First-principles data

Crystal  Symmetry  Case  Method  Remark  Reciprocal of the direction-averaged inverse hole effective mass [mₑ]
C4H4TlI3N2  No. 2  -  rVV10  doubtful  3.111
ordered In0.4Al0.6N  No. 12  -  PBEsol  -  0.590
C6H10N2O4  No. 72  8 GPa  rVV10  -  6.177
MgGeO3  No. 11  -  SCAN+rVV10  -  3.126
YScGaN3  No. 44  10 GPa  PBEsol  -  0.459
ordered Zn0.5Cd0.5Te  No. 115  +1.5% [110] uniaxial strain  LDA  -  0.143
Pb5Sn2Te7  No. 71  -  PBEsol  doubtful  0.069
Pb2TiSiO6  No. 123  -  PBEsol  -  0.385
Ba5BiAsO2  No. 8  using the Ba5BiSbO2 cell parameters  PBEsol  doubtful  1.243
Hf4PdPtNi2Si4  No. 6  -  AM05  -  0.690
SbGaCl6  R-3  -  r²SCAN  doubtful: two programs disagree under PBEsol  1.507
C7H5IO2  No. 4  -  LDA  -  2.130